ZrCu$_2$BaSe$_4$ [Pma2, no. 28] / HSEsol / net magnetic moment μ 0.00 Bohr magnetons per atom
α-zinc thioaluminate / r²SCAN+rVV10 / net magnetic moment μ 0.00 Bohr magnetons per atom
BaSr2Ti2N5 [I4/mmm] / DFT (r2SCAN) / net magnetic moment μ 0.09 Bohr magnetons per atom
enargite (Cu$_3$AsS$_4$) / DFT (PBE) / net magnetic moment μ 0.00 Bohr magnetons per atom
BiRhY [P-62m, no. 189] / DFT (r2SCAN) / net magnetic moment μ 0.00 Bohr magnetons per atom
Mn$_5$Br$_4$Cl$_8$ [P1, no. 1] / r²SCAN+rVV10 / maximum magnetic moment on an individual atom 4.36 μ_B / saturation magnetization 0.37 T / energy gain of the FM state over the most stable alternative spin configuration -1 meV per magnetic atom
copper manganite [Imma, no. 74] / r²SCAN+U / maximum magnetic moment on an individual atom 3.97 μ_B / saturation magnetization 1.09 T / energy gain of the FM state over the most stable alternative spin configuration 29 meV per magnetic atom
Sc$_2$Y$_5$B$_{13}$ [Pm, no. 6] / DFT (PBE) / density 4.60 g/cc / energy relative to competing phases 90 meV atom⁻¹ / cohesive energy 6.07 eV/atom / electronic DOS g(E$_F$) 0.41 per eV per atom
CuCo$_9$Fe$_6$ [P4/mmm, no. 123] / DFT (r2SCAN) / net magnetic moment μ 2.10 Bohr magnetons per atom
ZnLi$_4$F$_6$ [C2, no. 5] / DFT (r2SCAN) / atomic volume 9.2 A^3/atom
LiAuTe [P63mc], no spin / DFT (r2SCAN) / density 8.21 g/cc / cohesive energy 2.99 eV/atom / electronic DOS g(E$_F$) 0.01 per eV per atom
monoclinic lithium indium chloride [C2/m, no. 12] / r²SCAN+rVV10 / theoretical lowest direct bandgap 4.12 eV